{"compound": "gas-phase dissociative ionization e⁻ + Cu(nacnac)(N2) → Cu(N2)⁺ + nacnac + 2 e⁻", "system": "nacnac: N,N'-dimethyl-2,4-pentanediiminato", "method": "r2SCAN-D4//ωB97X-D3(BJ)", "remark": "not checked against measurements", "thermochemical threshold energy at 0 K [eV]": 11.52}
{"compound": "gas-phase DEA channel yielding iPr⁻ and NbF4 from Nb(iPr)F4", "method": "B2GP-PLYP-D3(BJ)//ωB97X-D3(BJ)", "remark": "not checked against measurements", "thermochemical threshold energy at 0 K [eV]": 2.52}